PBEsol+SOC gives arsenic replacing carbon (2-fold site) in K3CuC4N4 in #161 (substituted fraction x = 1/8) a total spin magnetic moment of the cell of 0.999 μB, a maximum spin magnetic moment on a single atom of 0.287 μB and a max. abs. orbital moment on a single atom of 0.221 μB.

r2SCAN meta-GGA gives Bi substituting for Si in β-cristobalite SiO2 in I-42d (25% Bi) a total spin magnetic moment of the cell of 1 μB and a maximum spin magnetic moment on a single atom of 0.306 μB.

r2SCAN meta-GGA predicts that iron replacing tin (site 2 of 2) in HgZnSn2Sb4 in #82 (substituted fraction x = 1/8) has a total spin magnetic moment of the cell of 4 μB and a maximum spin magnetic moment on a single atom of 3.421 μB.

r2SCAN meta-GGA gives arsenic replacing silver in silver aluminium sulfide (AgAlS2) in #156 (substituted fraction x = 1/9) a total spin magnetic moment of the cell of 2 μB and a maximum spin magnetic moment on a single atom of 0.486 μB.

EV93 gives the neutral fluorine vacancy in tavorite LiCoSO4F (calculated in a cell of 32 atoms) a total spin magnetic moment of the cell of 11 μB and a maximum spin magnetic moment on a single atom of 2.631 μB.

DFT (PBEsol) predicts that hafnium replacing cobalt (site 1 of 2) in C14 TaCo2 (substituted fraction x = 1/24) (remark: doubtful: two programs disagree under PBEsol) has a total spin magnetic moment of the cell of 5.08 μB.

optB88-vdW gives molybdenum replacing palladium in atokite (Pd3Sn) (substituted fraction x = 1/24) (remark: doubtful: the moment doesn't fit the electron count, so bands are partly filled on this k-mesh) a total spin magnetic moment of the cell of 2.588 μB and a maximum spin magnetic moment on a single atom of 1.337 μB.

r2SCAN+rVV10 predicts that the neutral cadmium vacancy (next to 4 Te) in Cd3ZnS2Te2 in #25 (calculated in a cell of 32 atoms) (remark: doubtful: the moment doesn't fit the electron count, so bands are partly filled on this k-mesh) has a total spin magnetic moment of the cell of 0.667 μB and a maximum spin magnetic moment on a single atom of 0.174 μB.

DFT (PBEsol) predicts that C substituting for N (next to 3 Al and 1 In) in In3Al4N7 in Imm2 (1 in 14) (remark: doubtful: the moment doesn't fit the electron count, so bands are partly filled on this k-mesh) has a total spin magnetic moment of the cell of 0.875 μB and a maximum spin magnetic moment on a single atom of 0.292 μB.

DFT-LDA predicts that Ir substituting for Ge in Bi2Ge3O9 in P63/m (1 in 6) has a total spin magnetic moment of the cell of 0.999 μB and a maximum spin magnetic moment on a single atom of 0.531 μB.

DFT-LDA predicts that lead replacing gallium in tetragonal silver thiogallate (substituted fraction x = 1/16) (remark: doubtful: the moment doesn't fit the electron count, so bands are partly filled on this k-mesh) has a total spin magnetic moment of the cell of 0.748 μB and a maximum spin magnetic moment on a single atom of 0.136 μB.

HLE17 gives carbon replacing nitrogen (4-fold site) in Ca2VN3 in #36 (substituted fraction x = 1/18) a total spin magnetic moment of the cell of 1.001 μB and a maximum spin magnetic moment on a single atom of 0.396 μB.

DFT (PBEsol) gives Fe substituting for Co (site 1 of 8) in NbVCo2Ge2 in Pm (1 in 16) (remark: doubtful) a total spin magnetic moment of the cell of 0.298 μB and a maximum spin magnetic moment on a single atom of 0.127 μB.

r2SCAN meta-GGA predicts that a neutral hydrogen interstitial defect in In2Ga5As6Sb in #8 (calculated in a cell of 42 atoms) (remark: doubtful) has a total spin magnetic moment of the cell of 0.498 μB and a maximum spin magnetic moment on a single atom of 0.085 μB.

r2SCAN meta-GGA predicts that Cu substituting for Pd in CoPdNi2 in P-6m2 (1 in 9) (remark: doubtful) has a total spin magnetic moment of the cell of 33.7 μB.

PBEsol+U predicts that platinum replacing tin in NiSnF6 in #148 (substituted fraction x = 1/4) has a total spin magnetic moment of the cell of 8 μB and a maximum spin magnetic moment on a single atom of 1.849 μB.

r2SCAN meta-GGA predicts that As substituting for Te in K3NbSe2Te2 in Fmm2 (1 in 8) has a total spin magnetic moment of the cell of 1 μB and a maximum spin magnetic moment on a single atom of 0.383 μB.

TASK gives rhenium replacing hafnium in cotunnite hafnia (substituted fraction x = 1/8) a total spin magnetic moment of the cell of 3 μB and a maximum spin magnetic moment on a single atom of 2.702 μB.

r2SCAN+rVV10 predicts that arsenic replacing sulfur in CsLiFeS2 in #67 (substituted fraction x = 1/12) has a total spin magnetic moment of the cell of 23 μB and a maximum spin magnetic moment on a single atom of 3.387 μB.

r2SCAN meta-GGA predicts that manganese replacing vanadium in α-vanadium(V) oxide (substituted fraction x = 1/8) has a total spin magnetic moment of the cell of 2 μB.

SOGGA11 gives the neutral manganese vacancy in CrMn2SbO6 in #14 (calculated in a cell of 40 atoms) (remark: not the ground state) a total spin magnetic moment of the cell of 45 μB and a maximum spin magnetic moment on a single atom of 4.514 μB.

EV93 gives the neutral gallium vacancy (next to 2 P and 2 Sb) in InGa2P2Sb in #8 (calculated in a cell of 36 atoms) (remark: doubtful) a total spin magnetic moment of the cell of 0.249 μB and a maximum spin magnetic moment on a single atom of 0.049 μB.

r2SCAN meta-GGA predicts that In substituting for Zn (site 1 of 2) in Zn3V2O8 in Cmce (1 in 6) has a total spin magnetic moment of the cell of 1 μB and a maximum spin magnetic moment on a single atom of 0.382 μB.

SCAN+rVV10 gives Hf substituting for Bi in Na2InBiI6 in R3 (1 in 4) a total spin magnetic moment of the cell of 1 μB and a maximum spin magnetic moment on a single atom of 0.534 μB.